{"compound": "hexagonal La2O3", "system": "Si_La defect, M_tot = 1 μ_B at q = 0, M_tot = 0 μ_B at q = -1, metastable state at q = -1", "method": "HISS", "remark": "one charge is never the lowest (negative U); depends on the cell's size; the host also self-traps holes; such values missed their lab check", "FWHM at 0 K of the luminescence from hole capture by a centre of charge -1 [eV]": 0.43}
{"compound": "α-cristobalite SiO2(101) with a single-silanol density of 4.9 nm⁻²", "system": "band of the bend of OH bonded to Si (mixed with the Si-O stretch of OH bonded to Si; motion of the slab's own bonds; 2 modes per cell) at the reacting site before the step O-H* + SiMe2(NMe2)2 → O-SiMe(NMe2)2* + CH4, simulation cell of 1.6 nm²", "method": "rev-vdW-DF2", "remark": "such values missed their lab check in r2SCAN+rVV10", "intensity-weighted band centre (harmonic) [cm⁻¹]": 976}
{"compound": "SiC", "space_group": "F-43m", "system": "B on Si's site at the C core of the 90° Shockley partial, Burgers vector 1/6⟨112⟩, line along ⟨110⟩, glide plane (111), core structure: glide set, with the double-period reconstruction, one defect per 12.3 Å of line", "method": "HSE06 on r2SCAN geometries", "remark": "the same calculation in r2SCAN missed its lab check in Si", "defect–dislocation binding energy at E_F = E_V + 0.55 eV, positive for attraction [eV]": 1.77, "defect–dislocation binding energy at E_F = E_V + 2.23 eV, positive for attraction [eV]": 0.54}
{"compound": "Cl-terminated Ge(110)", "system": "reaction AsH3(g) + Cl* → AsH2* + HCl(g) (exchange with a surface group; the two bonds swap partners) at a surface Ge atom, surface supercell of 1.36 nm²", "method": "r2SCAN+rVV10", "remark": "not checked against measurements; includes the strain of a crowded layer", "activation barrier from the adsorbed state [eV]": 2.10, "transition-state energy relative to the separated reactants [eV]": 1.88, "ΔE‡_rev (adsorbed products) [eV]": 2.25, "effective energy barrier including the desorption step (largest climb from any state to any later state) [eV]": 2.10}
{"compound": "a free-standing (110) film of 10 cation layers cut from rock salt (Fm-3m) AlN", "system": "2×2 cell, with 2 HF taken up on each face per 46 Å² cell", "method": "r2SCAN+rVV10", "remark": "not checked against measurements; sensitive to the arrangement of H; the k-mesh can miss a band edge", "electron affinity from the bulk CBM, averaged over both surfaces [eV]": -0.30}
{"compound": "zinc blende ZnTe", "system": "(N_Te + v_Te) complex, charge +1, Cs symmetry, local vibrational mode: the 3rd highest of 6 found about its light atoms, mainly a stretch of Zn-N", "method": "PBEsol at r2SCAN's lattice", "remark": "the structure may be metastable in r2SCAN; further local modes may be missing", "vibrational wavenumber in the harmonic approximation using a cell with 64 sites and a single k point [cm⁻¹]": 461}
{"compound": "ligand-exchange pathway from MoOF4 + SiH2I2 to MoOF3I + SiH2FI in the gas phase", "method": "ωB97M-V//ωB97X-D3(BJ)", "remark": "not checked against measurements; part of the path wasn't followed, so the barrier may be higher", "enthalpy barrier at 298 K for the singlet channel relative to the free reactants [kJ mol⁻¹]": 42.7}
{"compound": "gaseous IrCl(PF3)2", "system": "name: chlorobis(trifluorophosphine)iridium", "method": "binary-encounter-Bethe (BEB) theory on G0W0 levels//ωB97X-D3(BJ)", "remark": "not checked against measurements", "electron-impact ionisation rate coefficient for Maxwellian electrons at kT = 2 eV [m³/s]": 4.6e-16, "electron-impact ionisation rate coefficient for Maxwellian electrons at kT = 3 eV [m³/s]": 3.6e-15, "electron-impact ionisation rate coefficient for Maxwellian electrons at kT = 5 eV [m³/s]": 2.3e-14, "electron-impact ionisation rate coefficient for Maxwellian electrons at kT = 10 eV [m³/s]": 1.3e-13}
{"compound": "monoclinic ZrO2", "space_group": "P21/c", "system": "Ge on Zr's site next to Si on Zr's site, charge -2, C1 symmetry", "method": "PBEsol at r2SCAN's lattice", "remark": "the structure may be metastable in r2SCAN", "interatomic distance d_Si–O from the defect Si, averaged over 4 adjacent O atoms [Å]": 1.661}
{"compound": "Al3Ir", "space_group": "P63/mmc", "system": "free-standing 0.6 nm diameter [2-1-10] nanowire, 8 atoms per repeat, as Al6Ir2", "method": "PBEsol on rescaled r2SCAN geometries", "density of states at the Fermi level [states/(eV atom)]": 0.314}
{"compound": "the reaction CH3OH* → CH3* + OH* on Ir(211) precovered with 9.1 CO per nm²", "system": "1.09 nm² cell", "method": "harmonic transition-state theory on r2SCAN+rVV10//rev-vdW-DF2", "remark": "the same calculation in rev-vdW-DF2 missed its lab check on clean surfaces' barriers; only an estimate, as no saddle converged", "log10 k_fwd (s⁻¹) at 200 °C": -5.8, "log10 k_fwd (s⁻¹) at 300 °C": -2.7, "log10 k_fwd (s⁻¹) at 400 °C": -0.5, "log10 k_b (s⁻¹ per site, unit coverages) at 300 °C": 1.0, "base-10 logarithm of the reaction probability per incident gas molecule at 300 °C, if not blocked by the layer": -12.2}
{"compound": "diffusion of the pair of substitutional Si and a vacancy on Ni sites along the Σ5 (310)[001] symmetric tilt grain boundary in CsCl-type NiAl", "method": "RPBE", "remark": "not checked against measurements; a lower path may exist", "diffusion barrier along [001] [eV]": 0.80}
{"compound": "amorphous In-Ga-Zn oxide (In:Ga:Zn = 1:4:1)", "system": "Ga atom (bonded to 4 O at 1.82 to 1.90 Å) (the lower in coupling of 2 such), defect-free, quenched sample 7", "method": "r²SCAN", "remark": "such values missed their lab check; a learned potential made the glass", "⁷¹Ga C_Q [MHz]": -11.5, "η_Q": 0.65}
{"compound": "AsH3 adsorbed on amorphous HfO2 with 6.7 F per nm²", "system": "coverage 0.84 per nm², intact", "method": "RPBE-D3//r2SCAN+rVV10", "remark": "not checked against measurements; one small patch, and a learned potential made the glass; the surface is metastable, as it has a lower form; a bond of the surface opens", "adsorption energy (negative if bound) [eV]": -0.60}
{"compound": "hydroxylated MgO(111), with 13.1 bridging OH per nm²", "system": "reaction O-H* + ZnEt2 → O-ZnEt* + C2H6 (first ligand exchange), simulation cell of area 0.91 nm²", "method": "rev-vdW-DF2//r2SCAN+rVV10", "remark": "not checked against measurements", "reactant adsorption energy (negative if bound) [eV]": -0.51, "energy of reaction ΔE_r (reactants and products both separated) [eV]": -1.19, "energy of the adsorbed products relative to the separated reactants, prior to desorption [eV]": -1.43, "E_des of the gas-phase product [eV]": 0.24}
{"compound": "Hf0.5Zr0.5O2 in the tetragonal P42/nmc structure with Gd replacing 12.5% of the cations and F replacing 6.25% of the anions", "system": "no applied stress, one SQS realization with cell contents Hf14Zr14Gd4O60F4", "method": "r²SCAN", "remark": "not checked against measurements; 4f levels left out", "calculated bandgap energy (counting any defect levels) [eV]": 4.6}
{"compound": "bare Si0.5Ge0.5(100) slab with surface dimers buckled in a p(2 × 2) pattern", "system": "C atom (bonded to 3 H and N; one of 2 alike) of intact adsorbed SiMe3(NMe2), 0.82 nm⁻² coverage", "method": "PBEsol ΔSCF on r2SCAN+rVV10 geometries", "remark": "not checked against measurements; one random arrangement of the alloy", "binding-energy offset of the C 1s XPS peak from that of C bonded to 3 H and one N in gas-phase N-(trimethylsilyl)dimethylamine [eV]": -0.23}
{"compound": "cubic Y2O3", "space_group": "Ia-3", "system": "Ge on Y's site, on the Y site with 6 O neighbours at a mean 2.28 Å, net spin 0 μB at charge +1 and 1 μB at charge 0", "method": "HSE", "remark": "one charge is never the lowest (negative U); from an extrapolated curve; such values missed their lab check", "Franck–Condon relaxation energy in charge state 0 after a vertical transition from charge state +1 [eV]": 1.76}
{"compound": "unmodified rhodium (111)", "system": "ordered monolayer of the phosphonic acid C6H2F5O3P (R-PO(OH)2 → RPO3H* + ½ H2, R = pentafluorophenyl), 3.22 molecules/nm², 2 per cell", "method": "BEEF-vdW on rev-vdW-DF2 geometries", "remark": "not checked against measurements", "energy change per molecule on reaction of the gas with the uncoated surface (negative if energy is released) [eV]": -1.25, "WF of the uncoated surface [eV]": 5.35}
{"compound": "Zr_Ru substitutional defect in amorphous Ru46W28N26", "system": "mean value over the sites sampled", "method": "PBEsol on r2SCAN geometries", "remark": "not checked against measurements; a learned potential made the glass; the glass settled further at some sites; only 2 sites gave a value", "E_sub (vs. bulk Zr and bulk Ru) [eV]": -1.53}
{"compound": "bare Ru(0001)", "system": "band of the bend of CH bonded to two C and Ru (mixed with the bend of CH bonded to two C; skeletal bend at CH bonded to two C and Ru; the 5th highest in wavenumber of 6 such; 2 modes per cell) at the reacting site before the step C5H5* + H* → CpH (earlier: CpH dissociates at a bond to H), 1.0 nm² cell", "method": "r2SCAN+rVV10", "remark": "such values missed their lab check in r2SCAN+rVV10", "minimum harmonic wavenumber among the band's modes [cm⁻¹]": 773, "ω_harm (highest mode of the band) [cm⁻¹]": 783}
{"compound": "amorphous mixed oxide of indium, gallium and zinc in the atomic proportions 2:1:2", "system": "In atom (bonded to 5 O; 3.57 Å from the defect) at interstitial H (charge -1; as a hydroxyl; nearest metals In at 2.7 Å, Zn at 2.7 Å, Zn at 2.7 Å, Ga at 2.9 Å and Zn at 3.0 Å)", "method": "r²SCAN", "remark": "such values missed their lab check, which had only other elements; a learned potential made the glass; metals trap two of the electrons, and in HSE06 such forms are almost never as stable as charge +1; includes a lasting rearrangement of the glass", "¹¹⁵In nuclear quadrupole coupling constant (C_Q) [MHz]": 101, "η_Q": 0.67}
{"compound": "hydroxylated wurtzite ZnO(0001) (5.6 bridging OH/nm²)", "system": "C atom (in C6H15InN; bonded to 3 H and N; one of 2 alike) of the adsorbed product of the step O-H* + InMe2(dmp) → O-InMe(dmp)* + CH4 (dmp = 3-dimethylaminopropyl), 0.92 nm⁻² coverage", "method": "HSE06 ΔSCF on r2SCAN+rVV10 geometries", "remark": "not checked against measurements; the slab has an unscreened polarization field; the product may have lower forms", "core-level C 1s binding-energy shift (relative to C bonded to 3 H and N in gaseous InMe2(dmp)) [eV]": -2.23}
{"compound": "bare RuAl(110)", "system": "surface Ru atom (bonded to 6 Al and 4 Ru, and to 3 C of the adsorbate; 0.4 Å above the adsorbate-free surface's top heavy atom) beside intact adsorbed (2,4-dimethylpentadienyl)(ethylcyclopentadienyl)ruthenium, coverage 1.00 per nm²", "method": "r2SCAN ΔSCF on r2SCAN+rVV10 geometries", "remark": "its lab check passed, but had no case like this; partly dissociated, with a bond stretched by over 18%; its calibration, in a metal, may not carry over", "binding energy of the Ru 3d5/2 photoemission line (zero at the Fermi level, calibrated using one measured line) [eV]": 279.44}